Compound  Space group  Case  Method  Remark  EA [eV]  experiment
LaBS3 (100) surface  P21/m  d_slab = 5.0 Å  HISS  -  3.5  -
BaMg2S3 (010) surface  Immm  d_slab = 7.7 Å  DFT-HSE06  -  2.5  -
K5AuI4 (100) surface  I4/mmm  d_slab = 9.8 Å  DFT-r2SCAN  -  2.0  -
ZIS (ZnIn2S4)  R3m  2D slab, 1 monolayer  HSE12  doubtful  3.8  -
InAl2NP2 (100) surface  I-4m2  d_slab = 3.7 Å  DFT-PBEsol  -  3.9  -
LuTeH (11-20) surface  P-6m2  d_slab = 3.9 Å  SCAN+rVV10  -  4.9  -
AgSCO3F3  R-3  2D slab, layer count 2  r²SCAN+D3(BJ)  -  3.7  -
wurtsalt ZnZrN2  P3m1  (11-20) surface, 8.2 Å film  DFT-HSE06  -  1.6  -
Pt3S2Se4  -  sheet  HSEsol  -  4.3  -
silicon carbide (SiC)  Cm  (010) surface plane, d_slab = 5.9 Å  DFT-PBEsol  -  4.6  SiC (6H, P63mc): electron affinity 3.45 eV
Cu2ZnSiSSe3  Cm  (010) surface, 11.5 Å film  DFT (LDA)  -  4.4  -
CaTi2WO8 (100) surface  C2/m  d_slab = 3.5 Å  MGGAC  -  4.4  -
Hg3STe2 (010) surface  Cmc21  d_slab = 3.8 Å  DFT-HSE06  -  3.9  -
ordered GaAs0.6Sb0.4 (100) surface  I-4m2  d_slab = 6.2 Å  HISS  -  4.6  -
InSbS  C2/m  2D slab, layer count 2  HSE06+D3  -  3.5  -
BaHOBr (010) surface  Pnma  d_slab = 4.3 Å  PBEsol+D3  -  2.0  -